Computed values

compound, space group, system, method, remark, result
LiNbO3, C2/m, -, DFT-PBE, -, Nb–neighbour distance averaged over the 6 closest atoms 2.003 Å
AlCo₄LiSe₈, "F4̄3m, #216", "neutral antisite lithium on the cobalt sublattice, relative to the pure elements, supercell of 28 atoms", DFT (LDA), doubtful: it includes the strain energy of another functional's geometry, defect formation energy -0.10 eV
In₂SeTe, "P3m1, #156", "2D form, layer count 3", HSE06@PBE, doubtful, valence band maximum below the vacuum level 5.65 eV
Ga₃O₇P, "R3m, #160", "neutral interstitial lithium atom, relative to the pure elements, supercell of 33 atoms", SCAN, doubtful: it includes the strain energy of another functional's geometry, defect formation energy 0.86 eV